Computed values

* antiparallel bilayer of HfS2 with its upper layer shifted 5/12 of the cell's long diagonal from AbC CbA stacking, at -2% biaxial strain, sites lettered from the bottom, anions in capitals, AbC AcB is at 1/3: r²SCAN+rVV10 (remark: not checked against measurements) total energy minus that of the AbC AcB-stacked structure 6.32 meV per unit cell, perpendicular distance between facing atomic planes of neighbouring layers 3.131 Å, potential step (top vacuum minus bottom vacuum) 33.7 mV
* an antiparallel bilayer of PtSe2 in AbC CbA stacking, at +2% biaxial strain, sites lettered from the bottom, anions in capitals: r²SCAN+rVV10 (remark: not checked against measurements) total energy minus that of the AbC AcB-stacked structure 125.46 meV per unit cell, perpendicular distance between facing atomic planes of neighbouring layers 3.840 Å
* antiparallel bilayer of PtS2 on HfS2 midway between AbC AcB and AbC BaC stacking, site letters run upward, cations lowercase and anions uppercase, layers constrained to equal in-plane lattice constants: HSE06-D3(BJ) on r²SCAN+rVV10 geometries (remark: not checked against measurements; sensitive to the layer spacing, which this method didn't relax) total energy minus that of the AbC AcB-stacked structure 27.81 meV per unit cell
* AbC CbA-stacked bilayer SnS2 with antiparallel layer orientation, biaxial strain of -4%, stacking sequence read from the bottom up, capital letters denote anions: DFT (LDA) (remark: not checked against measurements) total energy minus that of the AbC AcB-stacked structure 62.31 meV per unit cell, perpendicular distance between facing atomic planes of neighbouring layers 3.617 Å
* antiparallel bilayer PtS2 halfway between the AbC AcB and AbC BaC stackings, biaxial strain of -4%, stacking sequence read from the bottom up, capital letters denote anions: optB86b-vdW (remark: not checked against measurements; sensitive to the choice of valence shells) total energy minus that of the AbC AcB-stacked structure 18.40 meV per unit cell, perpendicular distance between facing atomic planes of neighbouring layers 3.080 Å
* antiparallel bilayer of PtSe2 on SnS2 midway between AbC AcB and AbC BaC stacking, site letters run upward, cations lowercase and anions uppercase, layers constrained to equal in-plane lattice constants: r²SCAN+rVV10 (remark: not checked against measurements) total energy minus that of the AbC AcB-stacked structure 21.56 meV per unit cell, perpendicular distance between facing atomic planes of neighbouring layers 3.209 Å, potential step (top vacuum minus bottom vacuum) -41.1 mV
* antiparallel bilayer HfSe2 halfway between the AbC AcB and AbC BaC stackings, biaxial strain of +2%, stacking sequence read from the bottom up, capital letters denote anions: r²SCAN+rVV10 (remark: not checked against measurements) total energy minus that of the AbC AcB-stacked structure 13.50 meV per unit cell, perpendicular distance between facing atomic planes of neighbouring layers 3.300 Å
* antiparallel bilayer of SnS2 on ZrS2 midway between AbC AcB and AbC BaC stacking, site letters run upward, cations lowercase and anions uppercase, layers constrained to equal in-plane lattice constants: rev-vdW-DF2 (remark: not checked against measurements; sensitive to the choice of valence shells) total energy minus that of the AbC AcB-stacked structure 21.24 meV per unit cell, perpendicular distance between facing atomic planes of neighbouring layers 3.070 Å
* antiparallel bilayer of SnSe2 on ZrSe2 with its upper layer shifted 1/6 of the cell's long diagonal from AbC CbA stacking, sites lettered from the bottom, anions in capitals, strained to a common lattice, AbC AcB is at 1/3: r²SCAN+rVV10 (remark: not checked against measurements) total energy minus that of the AbC AcB-stacked structure 50.37 meV per unit cell, perpendicular distance between facing atomic planes of neighbouring layers 3.485 Å, potential step (top vacuum minus bottom vacuum) 74.3 mV
* antiparallel bilayer SnSe2 halfway between the AbC AcB and AbC BaC stackings, biaxial strain of +4%, stacking sequence read from the bottom up, capital letters denote anions: rev-vdW-DF2 (remark: not checked against measurements; sensitive to the choice of valence shells) total energy minus that of the AbC AcB-stacked structure 38.10 meV per unit cell, perpendicular distance between facing atomic planes of neighbouring layers 2.861 Å
* AbC CbA-stacked bilayer ZrSe2 with antiparallel layer orientation, biaxial strain of +4%, stacking sequence read from the bottom up, capital letters denote anions: rev-vdW-DF2 (remark: not checked against measurements; sensitive to the choice of valence shells) total energy minus that of the AbC AcB-stacked structure 69.74 meV per unit cell, perpendicular distance between facing atomic planes of neighbouring layers 3.596 Å
* antiparallel bilayer of PtSe2 on HfS2 midway between AbC AcB and AbC BaC stacking, site letters run upward, cations lowercase and anions uppercase, layers constrained to equal in-plane lattice constants: r²SCAN+rVV10 (remark: not checked against measurements) total energy minus that of the AbC AcB-stacked structure 20.76 meV per unit cell, perpendicular distance between facing atomic planes of neighbouring layers 3.226 Å, potential step (top vacuum minus bottom vacuum) -29.1 mV
* AbC BaC structure of the antiparallel (AP) bilayer with HfSe2 above ZrSe2, site letters run upward, cations lowercase and anions uppercase, layers constrained to equal in-plane lattice constants: HSE06-D3(BJ) on r²SCAN+rVV10 geometries (remark: not checked against measurements; sensitive to the layer spacing, which this method didn't relax) total energy minus that of the AbC AcB-stacked structure 3.45 meV per unit cell